When a (11-20) slab of Ga2Al2NP3 (space group R3m) (t_film = 3.7 Å) is calculated with DFT (PBEsol), the ionization potential is 5.87 eV.

We ran BEEF-vdW on a (110) slab of beta-Ni2P2O7 (t_film = 9.9 Å) (remark: not the ground state) and found that its largest spin moment on one atom is 1.654 μB.

When a (010) film of MnB4 (about 11 Å thick, with C for the outermost B) is calculated with hybrid DFT (HSE06) (remark: doubtful), the density of states within about 0.2 eV of the Fermi level is 0.113 states/eV per atom.

Measurements on bulk Ag2ZnGeS4 (tetragonal, I-42m) find a band gap of 2.5 eV. We ran HSE03 on a (110) slab of wurtzite-stannite Ag2ZnGeS4 (t_film = 10.2 Å) and found that its calculated smallest direct gap is 2.362 eV.